{"formula": "amorphous In-Ga-Zn-O (In:Ga:Zn = 3:1:1)", "case": "O atom (bonded to 2 In and 2 Zn; 2.84 Å from the defect) at an O vacancy holding one H (charge +1; as H on metal; the missing O was bonded to 2 In and 2 Zn; nearest metals Zn at 1.7 Å, Zn at 1.8 Å, In at 2.5 Å, In at 2.7 Å and Zn at 3.6 Å)", "xc": "DFT (r2SCAN)", "remark": "such values missed their lab check; a learned potential made the glass", "¹⁷O quadrupolar coupling constant C_Q [MHz]": 3.04, "quadrupolar asymmetry parameter ηQ": 0.79}
{"formula": "reaction Al(N(CH3)2)2(Me-amd)* → Al(N(CH3)2)(Me-amd)* + N(CH3)2* on Al/Cu-terminated θ-CuAl2(101)", "case": "Me-amd: N,N'-dimethylacetamidinate", "xc": "harmonic transition-state theory on r²SCAN+rVV10//rev-vdW-DF2", "remark": "the same calculation in rev-vdW-DF2 missed its lab check on barriers", "log10 of the rate constant of the forward reaction in s⁻¹ at 200 °C": 9.8, "log10 of the rate constant of the forward reaction in s⁻¹ at 300 °C": 10.9, "log10 of the rate constant of the forward reaction in s⁻¹ at 400 °C": 11.7, "log10 of the backward rate constant in site⁻¹ s⁻¹ at 300 °C and unit coverages": 2.9, "log10 of the reactive sticking coefficient at 300 °C": 0.0}
{"formula": "zinc-blende BP", "sg": "F-43m", "case": "Pt on B's site, in the growth that favours it most, with chemical potentials relative to the elements of -0.97 eV for Pt and -0.26 eV for B", "xc": "r²SCAN with HSE06 band edges", "remark": "the defect may not keep this charge in a larger cell; an unsure finite-size correction; not checked against measurements", "formation energy in the +3 charge state with the Fermi level at the valence band maximum [eV]": 3.97}
{"formula": "amorphous In-Zn oxide (In:Zn = 1:3)", "case": "hydroxyl's O at an O vacancy holding two H (charge +2)", "xc": "HSE06 on r²SCAN geometries", "remark": "such values missed their lab check; a learned potential made the glass", "mean absolute ¹⁷O NQCC (C_Q) of 7 oxygen sites [MHz]": 5.45, "¹⁷O NMR quadrupolar coupling magnitude abs(C_Q), lowest of 7 sites [MHz]": 4.11, "largest absolute ¹⁷O NQCC (C_Q) of 7 oxygen sites [MHz]": 6.41, "¹⁷O NQCC (C_Q) magnitude scatter (1σ, N = 7 sites) [MHz]": 0.85}
{"formula": "freestanding Hf0.5Zr0.5O2 membrane with (001) faces and 6 cation layers, derived from the polar oIII polymorph (Pca2_1)", "case": "c-axis polar, Hf and Zr planes alternating, (1×2) cell, 2 OH⁻ adsorbed at the positive polar face and 2 H⁺ at the negative polar face, 1 Mg substituted for Hf and 1 O vacancy in each 53 Å² cell, dopants in the first cation layer of the negative polar face", "xc": "r²SCAN+rVV10", "remark": "not checked against measurements; includes a lasting rearrangement of the host", "mean Δ bond vector, doped vs undoped, cation layer 1 from the positive end of the polarization [Å]": 0.01, "mean Δ bond vector, doped vs undoped, cation layer 2 from the positive end of the polarization [Å]": 0.01, "mean Δ bond vector, doped vs undoped, cation layer 3 from the positive end of the polarization [Å]": 0.02, "mean Δ bond vector, doped vs undoped, cation layer 4 from the positive end of the polarization [Å]": 0.06, "mean Δ bond vector, doped vs undoped, cation layer 5 from the positive end of the polarization [Å]": 0.19, "mean Δ bond vector, doped vs undoped, cation layer 6 from the positive end of the polarization [Å]": 0.78}
{"formula": "bixbyite In2O3", "sg": "Ia-3, #206", "case": "complex of interstitial H and a Zn atom occupying an In lattice site (H_i–Zn_In), 6-fold O-coordinated In site, mean distance 2.19 Å, total magnetic moment 1 μB for q = +1 and 0 μB for q = 0, metastable configuration for q = +1", "xc": "DFT (r2SCAN)", "remark": "from an extrapolated curve; such values missed their lab check", "lattice relaxation energy in charge state +1, starting from the relaxed structure of charge state 0 [eV]": 0.39, "Huang–Rhys factor in charge state +1, starting from the geometry of charge state 0": 8.6}
{"formula": "SiC", "sg": "F-43m, #216", "case": "under (110)[001] shear, all other stress components relaxed", "xc": "HSE06 on r²SCAN geometries", "remark": "on a coarse k-mesh that may miss the band edges", "band gap at the r2SCAN maximum stress [eV]": 1.00}
{"formula": "zinc-blende InP", "sg": "F-43m", "case": "Ni on In's site, charge -1, 2 unpaired electrons, no free-carrier scattering, 1e20 defects/cm³", "xc": "PBEsol (partly with r²SCAN force constants) + T-matrix and Boltzmann transport", "remark": "the same calculation in r2SCAN missed its lab check on dopants that give free carriers; leaves out scattering by the defect's spin or reorientation; from a small supercell, whose images affect the defect strongly; sensitive to a small gap between the defect's levels", "lattice thermal conductivity κL at 300 K in the mass-only approximation for defect scattering [W/m-K]": 35.2}
{"formula": "clean (110) surface of rutile-phase GeO2 following HCl adsorption to a coverage of 0.9 molecules/nm²", "case": "surface unit cell of 1.07 nm²", "xc": "r²SCAN+rVV10", "remark": "from a provisional projection; sensitive to the slab's thickness", "ICOHP(Cl-Ge), mean for added Cl bonded to 1 Ge [eV]": -5.76, "ICOBI_avg (Cl–Ge) for added Cl with 1 Cl–Ge bonds": 0.71}
{"formula": "reaction Ru(PhEt)(chd)(g) + O3(g) → Ru(s) + PhEt(g) + C6H6(g) + O2(g) + H2O(g)", "case": "PhEt: ethylbenzene, chd: 1,3-cyclohexadiene", "xc": "r²SCAN+rVV10//rev-vdW-DF2", "remark": "this method missed its lab check, putting depositions too far uphill", "reaction energy from total electronic energies [eV]": -5.12, "thermodynamic driving force as ΔG of reaction at 200 °C, each gas at 1 bar [eV]": -6.71, "thermodynamic driving force as ΔG of reaction at 300 °C, each gas at 1 bar [eV]": -7.03, "thermodynamic driving force as ΔG of reaction at 400 °C, each gas at 1 bar [eV]": -7.35}
{"formula": "reaction Ti(CH3CH(CH3)O)4* → TiO(CH3CH(CH3)O)3* + CH3CHCH3* on N/Ti-terminated TiN(100)", "xc": "rev-vdW-DF2", "remark": "this method puts whole depositions too far uphill", "energy of reaction with all species adsorbed separately [eV]": -0.27}
{"formula": "bare (111)-oriented aluminum surface", "case": "ordered monolayer of the carboxylic acid C12H22O2 (R-COOH → RCOO* + ½ H2, R = undec-10-enyl)", "xc": "optB88-vdW on rev-vdW-DF2 geometries", "remark": "not checked against measurements; a thicker slab binds a little more weakly; a small difference, which magnifies errors", "reaction energy per additional molecule as coverage goes from 3.63 to 4.15 nm⁻² (negative if favourable) [eV]": -3.2, "reaction energy per additional molecule as coverage goes from 4.15 to 4.84 nm⁻² (negative if favourable) [eV]": -3.0}
{"formula": "a-GeS2", "case": "one N2 molecule, static structure, most stable location in one simulation box, center-to-nearest-atom distance in undisturbed glass: 3.78 Å, shortest contact: N···S 3.28 Å", "xc": "r²SCAN+rVV10", "remark": "a learned potential made the glass", "sum of the net Bader charges of the molecule's atoms [e]": -0.02, "molecular bond length d [Å]": 1.112, "maximum atomic displacement of the glass [Å]": 0.07, "strain energy of the glass network [eV]": 0.00}
{"formula": "Cu(110) with no preadsorbed species", "case": "band of the umbrella of CH3 bonded to Si (3 modes per cell) at the reacting site after the step SiMe3(NMe2) → SiMe3* + NMe2*, 1.1 nm² supercell", "xc": "rev-vdW-DF2", "remark": "such values missed their lab check in r2SCAN+rVV10; the product may have lower forms", "intensity-weighted centroid of the harmonic frequencies [cm^-1]": 1212}
{"formula": "amorphous In-Ga-Zn-O (In:Ga:Zn = 2:3:1)", "case": "In atom (bonded to 5 O; to 6 O without the defect; 2.86 Å from the defect) at an O vacancy with one H 2.9 Å away (charge -1; as H on metal; the missing O was bonded to 2 In and 2 Ga; the metals nearest to the vacant site are Zn at 0.9 Å, In at 2.2 Å, In at 2.4 Å, Ga at 2.6 Å and Zn at 3.4 Å)", "xc": "DFT (r2SCAN)", "remark": "such values missed their lab check, which had only other elements; a learned potential made the glass; metals trap two of the electrons, and in HSE06 such forms are almost never as stable as charge +1", "QCC C_Q for In-115 [MHz]": -156, "quadrupolar asymmetry parameter ηQ": 0.29}
{"formula": "gas-phase insertion TaH3Cp2 + SiHCl → TaH2(SiH2Cl)Cp2", "xc": "PBE0-D3(BJ)//ωB97X-D3(BJ)", "remark": "the same calculation in ωB97M-V missed its lab check on transition metals' reaction enthalpies", "ΔHr(T = 298 K) [kJ mol⁻¹]": -277.7}
{"formula": "a-Si3N4 surface (4.3 NH2 nm⁻², 4.3 NH nm⁻²)", "case": "band of the antisymmetric N-H stretch of hydrogen-bonded NH2 bonded to Si (one mode per cell) at the reacting site before the step N-H* + SiMe3(NMe2) → N-SiMe3* + HNMe2, 1.2 nm² supercell", "xc": "DFT-PBEsol", "remark": "not checked against measurements; one small patch, and a learned potential made the glass; rough, from few k-points", "IR intensity per cell summed over both in-plane directions [km/mol]": 94}
{"formula": "a free-standing (0001) film of 6 cation layers cut from wurtzite (P63mc) GaN", "case": "2×2 cell, with 1 × (OH⁻ added on the positive face and H⁺ added on the negative face) per 35 Å² cell", "xc": "r²SCAN+rVV10", "remark": "not checked against measurements; without spin, though a triplet is lower in r2SCAN+rVV10; it may have no barrier to the lower form; only metastable", "ratio of mid-film to bulk polar displacement along the bulk polar direction [%]": 91, "mid-film cation–anion polar displacement (in-plane magnitude) [Å]": 0.000, "polar displacement of cations relative to anions at the film center, toward the positive surface [Å]": 0.582}
{"formula": "reaction Si2H6* → 2 SiH3* on Si-terminated PtSi(011) (axes b < a < c) precovered with 6.3 Cl per nm²", "case": "1.58 nm² surface supercell", "xc": "r²SCAN+rVV10//rev-vdW-DF2", "remark": "not checked against measurements; the surface itself rearranges", "energy of reaction with all species adsorbed separately [eV]": -0.48}
{"formula": "substitutional Li on the W site in amorphous W4N", "case": "mean of the per-site values", "xc": "DFT (r2SCAN)", "remark": "a learned potential made the glass", "Bader charge on the Li atom [e]": 0.83, "Li Bader volume [Å^3]": 2.8, "magnetic moment of the lithium atom, m(Li) [μ_B]": 0, "minimum interatomic distance to Li [Å]": 2.26}
{"formula": "the reaction AlH(CH3)2* → Al(CH3)2* + H* on Al-terminated RuAl(100) precovered with 11.2 CO per nm²", "case": "1.07 nm² cell", "xc": "optB88-vdW//rev-vdW-DF2", "remark": "the same calculation in rev-vdW-DF2 missed its lab check on clean surfaces' barriers; an adsorbed state may be short-lived; the surface itself rearranges; the layer rearranges into a higher form than its reference, and a lower one may exist", "activation energy from the adsorbed reactant [eV]": 1.92}
{"formula": "the aqueous cleavage of the Si-Si bond of SiH-Si under the dimer of a nine-atom cage cut from Si(100) and capped with H (a cluster model of silicon) by HF2⁻", "case": "3 further explicit waters, etchant at 1 mol/L, associative path", "xc": "PBE0-D3(BJ)/SMD//B3LYP-D4", "remark": "this method missed its lab check", "Gibbs energy change ΔG for forming the prereaction complex from the separated reactants at 25 °C [kJ mol⁻¹]": 29.9, "ΔG‡(TS1) relative to separated reactants (Si–F formation + 2 H transfers, 25 °C) [kJ mol⁻¹]": 74.2, "relative Gibbs energy of the intermediate adduct (25 °C, separated reactants taken as zero) [kJ mol⁻¹]": 66.9, "Gibbs free energy of TS2 (Si–Si cleavage and H transfer) relative to the separated reactants at 25 °C [kJ mol⁻¹]": 113.0, "relative Gibbs energy of the post-reaction complex (25 °C, separated reactants as zero) [kJ mol⁻¹]": -15.9}
{"formula": "isolated Na adatom on Mo(110)", "xc": "DFT-PBEsol", "remark": "the same calculation in r2SCAN+rVV10 missed its lab check on metal adatoms", "adatom adsorption energy, E_ads = E(slab+atom) − E(slab) − E(atom) [eV]": -2.176}
{"formula": "amorphous SiO2 capped with amorphous Al2O3", "case": "O vacancy with added 2 H (charge +4; 1.4 Å into the amorphous Al2O3 from the interface; nearest its centre are O at 1.8 Å, H at 2.2 Å and O at 2.2 Å) in a stack", "xc": "PBEsol on HSE06 geometries", "remark": "atoms' shifts narrowly missed their lab check; one small model of the interface; includes a wider rearrangement of the stack; an unsure alignment; the passivant doesn't stay bonded at the defect", "change in initial-state O 1s binding energy caused by the defect at one atom 1.8 Å from its centre [eV]": 1.05, "change in initial-state O 1s binding energy caused by the defect at one atom 2.2 Å from its centre [eV]": 1.63, "change in initial-state Al 2p binding energy caused by the defect at one atom 2.3 Å from its centre [eV]": 1.86, "change in initial-state O 1s binding energy caused by the defect at one atom 2.6 Å from its centre [eV]": 3.16, "change in initial-state Al 2p binding energy caused by the defect at one atom 3.4 Å from its centre [eV]": 2.43, "change in initial-state O 1s binding energy caused by the defect at one atom 3.5 Å from its centre [eV]": 1.92}
{"formula": "Al3Ti", "sg": "I4/mmm, #139", "case": "free-standing 2.88 nm thick (101) film, D0₂₂ structure, 33 atomic layers, Al-terminated on both faces with the cut 0.87 Å above the next Al layer", "xc": "PBEsol on rescaled r²SCAN geometries", "remark": "not checked against measurements", "per-atom excess energy E_exc vs. bulk (0 K, extra atoms vs. Al metal) [eV atom⁻¹]": 0.114, "excess energy per unit nominal surface area at 0 K with metallic aluminum as the reference for surplus atoms [J/m2]": 1.69}
{"formula": "monoclinic ZrO2", "case": "Be atom occupying a Zr lattice site (Be_Zr)", "xc": "DFT (r2SCAN)", "remark": "this charge state isn't settled", "beryllium displacement from the lattice site in the +2 charge state [Å]": 1.10}
{"formula": "diamond cubic Si", "case": "complex of a substitutional Te impurity and a substitutional Bi impurity (Te_Si–Bi_Si), charge 0, spin 1/2, about C3v symmetry, nucleus: Bi with 3 Si at 2.62 to 2.63 Å and 1 Te at 3.21 Å, part of the defect, 3.99 Å from the atom with the most spin", "xc": "hybrid DFT (HSE06)", "remark": "probably depends on the cell's size", "spin-up minus spin-down electron count in the atom's Voronoi cell [electrons]": 0.011, "PAW-sphere p spin population of the atom [electrons]": 0.002, "Nd↑ − Nd↓ in the atom's PAW sphere [electrons]": 0.001}
{"formula": "gas-phase protolysis TaHCp2Cl2 + HCl → TaCp2Cl3 + H2", "xc": "ωB97X-D3(BJ)", "new Ta–Cl bond length in the first product [Å]": 2.53, "BO_Mayer(Ta–Cl) of the new bond in product 1": 0.90, "charge on Ta in the first product from Hirshfeld population analysis [e]": 0.52, "length of the new H-H bond in the second product [Å]": 0.76, "MBO of the newly formed H–H bond in the second product": 1.00}
{"formula": "homogeneous gas reaction in which RhCl(PF3) oxidatively adds HBr to afford RhHBrCl(PF3)", "xc": "ωB97X-D3(BJ)", "Br–H distance in the product (broken bond) [Å]": 2.92, "Br-H Mayer BO (cleaved bond, product)": 0.00, "length of the new rhodium–bromine bond in the reaction product [Å]": 2.40, "Rh–Br Mayer bond order in the product (new bond)": 0.92, "length of the new rhodium–hydrogen bond in the reaction product [Å]": 1.50, "Rh–H Mayer bond order in the product (new bond)": 0.91}
{"formula": "thermal ALD of TiSi2 on Si/Ti-terminated C54-TiSi2(131) (axes a < b < c) from Ti(CH3)2Cp2, then Si2H6", "case": "doses: 10 Pa for 2 s then 100 Pa for 10 s, with 5 s purges", "xc": "a mean-field microkinetic model on rev-vdW-DF2 (worse than guessing on published processes)", "remark": "this model missed its lab check; the model has no sink for the precursor's carbon, so any that stays limits growth; saturation is unsure, as dense layers rebuild the surface; no growth of TiSi2, with solid C favoured; that may be false, as this functional puts deposition too far uphill; not yet steady", "net Si growth per cycle at 300 °C [atoms/nm²]": 0.00, "net Ti growth per cycle at 300 °C [atoms/nm²]": 0.00}
{"formula": "AlSb", "sg": "F-43m, #216", "case": "recoiling Al atom, 7.57 eV PKA bonded to 4 Sb, 144-atom supercell, 0 K, recoil along [0.34 0.92 -1], 49° from the direction to a bonded neighbor, impact parameter 1.1 Å relative to the Al atom 4.2 Å ahead, single trajectory", "xc": "DFT (r2SCAN)", "remark": "not checked against measurements", "stored defect energy after relaxation [eV]": 4.64}
{"formula": "Ru at the Σ9 (114)[1-10] symmetric tilt grain boundary in fcc Rh", "case": "substituting for Rh, 3.26 solute atoms per nm²", "xc": "DFT (r2SCAN)", "nearest-neighbour Ru–Rh spacing (minimum) [Å]": 2.53, "d_min(Ru-Ru) [Å]": 2.69, "QTAIM (Bader) atomic charge of the Ru solute [e]": 0.22, "additional expansion perpendicular to the boundary plane vs. the clean boundary [Å]": -0.02}